formula	case	functional	remark	Ge 3d5/2 core-level shift (CLS) referenced to Ge with 3 H and one Ge as neighbors in the free Ge<sub>2</sub>H<sub>6</sub> molecule, with the surface's pre-adsorption work function added [eV]
bare Cu(111)	Ge atom (bonded to 3 H, and to 3 Cu of the surface; one of 2 alike) of intact adsorbed Ge2H6, coverage 1.14 per nm²	PBEsol ΔSCF on r²SCAN+rVV10 geometries	not checked against measurements; partly dissociated, with a bond stretched by over 18%; a 3p hole stands in for the 3d one; at best metastable, as a reacted form is lower	-1.99